Calculated properties

- a CuInP2S6-type monolayer of CuInP2S6, at +2% biaxial strain, relaxed from a polar start, dipole pointing up: LDA (remark: the same calculation in r2SCAN+rVV10 missed its lab check) height of the mobile cation above the layer's middle 1.356 Å